First-principles data

Crystal  Space group  Method  Result  experiment
W4Co2Ni3Be3  Amm2  r2SCAN meta-GGA  highest magnetic moment on any atom 1.59 Bohr magnetons; magnetic polarization J 0.40 T; abs((N_↑ − N_↓)/(N_↑ + N_↓)) at E_F 5 %; energy gain of the FM state over the most stable alternative spin configuration 28 meV per magnetic atom  -
w-boron nitride  -  r2SCAN meta-GGA  B_0 392 GPa  bulk modulus 400 GPa (wurtzite, 300 K)